DFT results

At the PBEsol level, Na4I3Cl (Pm-3m) (remark: doubtful: the cell and its end members may not have kept one structure) shows an energy of mixing from NaCl and NaI in the Fm-3m structure of 41.37 meV/atom.